Calculated properties

Crystal  Symmetry  Method  Remark  Mixing enthalpy with respect to P21/c NiCl2 and P21/c NiBr2 [meV per atom]
Ni2BrCl3  P1  rVV10  doubtful: it relaxed to a cell whose proportions differ from the given one's by over 8%  2.052